r2SCAN+rVV10 gives initially clean m-ZrO2(001) with 11.2 HCl/nm² adsorbed (rearranged structure) (cell area 1.07 nm²) (remark: a rebuilt layer, which a real surface needn't reach; from a provisional projection) an average ICOHP of the intact Zr–O back bonds before surface modification (lifted surface Zr bonded to 5 added Cl) of -7.00 eV and a ⟨ICOHP⟩ of intact Zr–O back bonds after modification (lifted surface Zr carrying 5 added Cl) of -2.73 eV. r2SCAN+rVV10 predicts that HCl-adsorbed rutile GeO2(110) (surface density 1.9 HCl nm⁻², no preadsorbed species) (cell area 1.07 nm²) (remark: from a provisional projection; sensitive to the slab's thickness) has an average Ge-O back-bond ICOHP before surface modification (bonds that stay intact, surface Ge that receives 1 added Cl) of -6.25 eV and a bond-averaged ICOHP for intact back bonds from surface Ge with 1 added Cl to neighboring O, after modification of -5.32 eV. r2SCAN+rVV10 gives a reconstructed hydroxylated tetragonal SrTiO3(001), SrO-terminated, with OH bridging two Sr and lattice OH, after replacing 3.3 OH per nm² by F (cell area 1.21 nm²) (remark: from a provisional projection) an average Sr-O back-bond ICOHP before surface modification (bonds that stay intact, surface Sr that receives 1 added F) of -0.72 eV and a bond-averaged ICOHP for intact back bonds from surface Sr with 1 added F to neighboring O, after modification of -0.71 eV. r2SCAN+rVV10 gives (010)-oriented α-MoO3 with 7.0 HBr/nm² adsorbed on a previously adsorbate-free surface (cell area 1.29 nm²) (remark: a rebuilt layer, which a real surface needn't reach; from a provisional projection; the slab may be too thin) an average ICOHP of the intact Mo–O back bonds before surface modification (lifted surface Mo bonded to 3 added Br) of -2.73 eV and a ⟨ICOHP⟩ of intact Mo–O back bonds after modification (lifted surface Mo carrying 3 added Br) of -10.21 eV. r2SCAN+rVV10 gives initially bare a-InGaZnO4 with 12.0 HBr adsorbed per nm² (cell area 1.16 nm²) (remark: a rebuilt layer, which a real surface needn't reach; from a provisional projection; one patch of a glass that a learned potential made) an average ICOHP of the intact Ga–O back bonds before surface modification (lifted surface Ga bonded to 1 added Br) of -5.90 eV and a ⟨ICOHP⟩ of intact Ga–O back bonds after modification (lifted surface Ga carrying 1 added Br) of -5.51 eV.